* ordered W0.5Mo0.5SSe (space group Cm), sheet, 1-layer: PET-OMAD-S+D3(BJ) (machine-learned potential) cleavage energy 0.86 J/m2
* MoSeTe (space group Cm), sheet, 1-layer: DFT-LDA (remark: doubtful: it includes the strain energy of another functional's geometry) cleavage energy 0.18 J/m2
* BiSbSe3 (space group R3m), sheet, 3-layer stack: SevenNet-l3i5+D3(BJ) (machine-learned potential) cleavage energy 0.41 J/m2
* ZrSnS4 (space group P2/m), sheet, 2 layers: r²SCAN+rVV10 cleavage energy 0.28 J/m2
* C (space group Fmmm), sheet, 4-layer stack: vdW-DF2 cleavage energy 0.42 J/m2
* ordered PtS0.5Te0.5 (space group R3m), sheet, 3-layer stack: DFT-LDA cleavage energy 0.66 J/m2
* VOCl (space group Pmmn), sheet, 2-layer stack: DFT-LDA cleavage energy 0.19 J/m2
* ordered Bi2Se0.5S2.5 (space group Pm), sheet, 1-layer: r²SCAN+D4 cleavage energy 0.24 J/m2
* ordered InSe0.75S0.25 (space group Cm), sheet, 1-layer: MACE-MPA-0+D3(BJ) (machine-learned potential) cleavage energy 0.28 J/m2
* ordered WSe1.5Te0.5 (space group P21/m), sheet, 2-layer stack: PBE+D3(BJ) cleavage energy 0.61 J/m2
* LiBiCl4 (space group C2/m), sheet, 2-layer stack: DFT-LDA cleavage energy 0.16 J/m2
* As2Se3 (space group C2/m), sheet, 2-layer stack: PET-OMAD-S+D3(BJ) (machine-learned potential) cleavage energy 0.84 J/m2